Computed values

crystal	system	method	remark	result
subsurface H interstitial in Rh(110)	1.6 H atoms/nm², most stable site 2.15 to 4.3 Å deep	rev-vdW-DF2	this method missed its lab check on pure metals	absorption energy of H relative to ½ H2(g) (negative = exothermic) 0.36 eV; ΔE relative to on-surface H 0.77 eV
gas-phase ligand-exchange reaction InCl3 + AlH(CH3)2 → InHCl2 + Al(CH3)2Cl	-	collision theory for hard spheres 5 Å across	not checked against measurements; no saddle was found, and the real rate may be far lower	log10 k_∞ at 100 °C (upper limit, k_∞ in cm³ molecule⁻¹ s⁻¹) -9.5; log10 k_∞ at 200 °C (upper limit, k_∞ in cm³ molecule⁻¹ s⁻¹) -9.4; log10 k_∞ at 300 °C (upper limit, k_∞ in cm³ molecule⁻¹ s⁻¹) -9.4; log10 k_∞ at 400 °C (upper limit, k_∞ in cm³ molecule⁻¹ s⁻¹) -9.4
a shorted capacitor of wurtzite Al0.67Sc0.33N (0001) between Ti-ended TiN(111) electrodes	8 cation planes thick, ordered alloy with zigzag chains of the rarer cation, rock-salt TiN strained to fit the film, abrupt single-domain model, with 2/3 N added for each outermost cation at its top interface	LDA on r2SCAN+rVV10 geometries	not checked against measurements; the electrode is strained by up to 5.6%; an electrode reconstructed; such voltages were far off in lab checks, mostly with the wrong sign	built-in voltage V_bi (top minus bottom electron barrier, D = 0) 0.61 V
silicon-I	Al interstitial (Al(i)), charge +1, no free-carrier scattering, 1e20 defects/cm³	HSE06 (partly with r2SCAN force constants) + T-matrix and Boltzmann transport	the same calculation in r2SCAN missed its lab check on dopants that give free carriers; from a small supercell, whose images affect the defect strongly	phonon heat conductivity at a temperature of 200 K 180 W/m·K; phonon heat conductivity at a temperature of 400 K 83.8 W/m·K; phonon heat conductivity at a temperature of 600 K 56.1 W/m·K
gas-phase dissociative ionization e⁻ + YCl3(SMe2) → YCl3 + Me2S⁺ + 2 e⁻	-	r2SCAN-D4//ωB97X-D3(BJ)	not checked against measurements	thermochemical threshold E_th(0 K) 9.66 eV
gaseous StBu⁺	singlet, rearranged, cation of: tert-butanethiyl radical	ωB97X-D3(BJ)	-	distance between the closest pair of carbon and hydrogen atoms 1.098 Å; shortest C-C distance 1.486 Å; distance between the closest pair of carbon and sulfur atoms 1.640 Å
a-Si3N4 surface bearing 4.3 NH2 groups and 4.3 NH groups per nm²	reaction N-H* + MoCl5 → N-MoCl4* + HCl, 1.16 nm² cell	rev-vdW-DF2//r2SCAN+rVV10	not checked against measurements; its edge-sharing tetrahedra may be unusually reactive; one patch of a glass that a learned potential made; the adsorbed by-product has given its proton to another atom; the slab has a lower form	ΔE_rxn (separated reactants → adsorbed products) -0.93 eV; gaseous product desorption energy 0.38 eV
a-InGaZnO4 (cooling rate 270 K/ps)	In atom (bonded to 6 O; 2.65 Å from the defect) at interstitial H (charge +1; as a hydroxyl; nearest metals Zn at 2.6 Å, In at 2.6 Å, In at 2.7 Å, Ga at 3.4 Å and Ga at 3.4 Å)	r²SCAN	such values missed their lab check, which had only other elements; a learned potential made the glass; the sign means little, as η is near 1	C_Q(¹¹⁵In) -146 MHz; quadrupolar asymmetry parameter η_Q 0.95
reaction Ti(N(CH3)2)3(NH3)(Cp)* → Ti(N(CH3)2)2(NH3)(Cp)* + N(CH3)2* on N/Ti-terminated TiN(100)	-	harmonic transition-state theory on RPBE//rev-vdW-DF2	only an estimate, as no saddle converged	log10 of the forward rate constant in s⁻¹ at 200 °C 1.4; log10 of the forward rate constant in s⁻¹ at 300 °C 3.6; log10 of the forward rate constant in s⁻¹ at 400 °C 5.1; log₁₀(k_−1/s⁻¹), reverse step, per site with θ = 1 for each reacting adsorbate, T = 300 °C -7.2
gaseous InCl2(NSi2H6)	name: dichloro(disilylamido)indium	ωB97X-D3(BJ)	-	charge on the In atom from Hirshfeld population analysis (HPA) 0.70 e; q_Hirshfeld per Cl atom -0.23 e; Hirshfeld charge on the disilylamido ligand -0.24 e
α-AlF3(01-12) at its fivefold site	ligand transfer F* + GeCl4 → Cl* + GeFCl3, which hands Cl to a top Al atom (originally bonded to 5 F), 1.92 nm² cell	RPBE//r2SCAN+rVV10	not checked against measurements	adsorption energy before reaction (negative if bound) 0.33 eV; energy of the adsorbed products relative to the separated reactants, before desorption 0.90 eV
gaseous Zr(OtBu)⁻	triplet, anion of: (tert-butoxo)zirconium	r2SCAN-D4//ωB97X-D3(BJ)	the singlet is spin-contaminated, so the true gap is probably about twice this	S–T gap E_singlet − E_triplet (without ZPVE) 0.14 eV
sapphire (aluminium oxide)	Ru incorporated on the Al sublattice (RuAl)	DD-RSH-CAM	less sure for a partly filled d or f shell; the host's gap may be too wide	ε(−1/−2) − E_v 9.06 eV; E_c − ε(−1/−2) 0.92 eV
zincblende cadmium(II) sulfide	Ni incorporated on the Cd sublattice (NiCd)	r2SCAN with HSE06 band edges	less sure for a partly filled d or f shell; this method missed its lab check	ε(+1/0) − E_v 0.48 eV; E_c − ε(+1/0) 1.63 eV
In-Ga-Zn oxide (amorphous, 4:2:3 metal atomic ratio)	O atom (neighbours In at 2.01 Å (which has 4 O), In at 2.17 Å (6 O), In at 2.30 Å (6 O), Zn at 2.32 Å (5 O); 2.28 Å from the defect) at an O vacancy (charge +2; the missing O was bonded to 2 In and 1 Zn; nearest metals Zn at 2.0 Å, In at 2.4 Å, In at 2.6 Å, In at 3.1 Å and Zn at 3.1 Å)	LAK with a full core hole on r2SCAN geometries	such values missed their lab check; a learned potential made the glass	defect-induced shift of the same atom's O K-edge onset -0.83 eV; shift in the center of gravity of the O K-edge absorption relative to the same atom without the defect 0.06 eV
wurtzite gallium(III) nitride	Ni interstitial (Ni(i)), charge +1, spin 1/2, about Cs symmetry, nucleus: Ga with 4 N at 1.94 to 1.95 Å, 3.92 Å from the atom with the most spin, mean of 2 alike	DD-PBE0 on HSE06 geometries	-	C_Q(⁶⁹Ga) 11.9 MHz; N↑ − N↓ in the atom's Voronoi cell 0.008 electrons